DFT results

[r2SCAN+U] LiNiO₂ (P1̄, #2): average volume per atom = 8.3 Å3/atom
[r2SCAN] Y₄Rh₇Ge₆ (I4/mmm, #139): D_calc = 8.29 g/cc, E_hull (compound itself excluded from the hull) = 66 meV per atom, cohesive energy = 5.51 eV atom⁻¹, DOS at the Fermi level = 0.39 per eV per atom
[r2SCAN] NaCo₃Se₆ (P3̄1m, #162): formation energy = -0.45 eV atom⁻¹
[r2SCAN+U] NiSbO₃F (Cc, #9): magnetization M = 0.00 μB/atom
[r2SCAN+rVV10] Ni₂SBr₂ (P6₃/mmc, #194): magnetization M = 0.00 μB/atom
[r2SCAN+U] cubic Rb₂KCrF₆: theoretical direct gap Eg^dir = 4.27 eV
[r2SCAN] PdPtGe (P4/nmm, #129): magnetization M = 0.00 μB/atom
[r2SCAN+rVV10] CsLaS₂ (R3̄m, #166): theoretical band gap = 2.76 eV
[HSE06] ilmenite-type MgMnO₃: theoretical direct gap Eg^dir = 4.31 eV, D_calc = 4.41 g/cc
[r2SCAN] MnCo₂Pt (I4/mmm, #139): largest atom-resolved magnetic moment = 3.78 μ_B, μ_0M_s = 1.81 T, abs((N_↑ − N_↓)/(N_↑ + N_↓)) at EF = 57 %, energy by which FM order is favored over the best competing order = 13 meV per magnetic atom
[r2SCAN] Ir2MnGa (Fm-3m): largest atom-resolved magnetic moment = 3.78 μ_B, μ_0M_s = 0.00 T, abs((N_↑ − N_↓)/(N_↑ + N_↓)) at EF = 0.0 %, energy by which FM order is favored over the best competing order = -19 meV per magnetic atom
[r2SCAN] K₂Au₃Pb (P6₃/mmc, #194): average volume per atom = 25.7 Å3/atom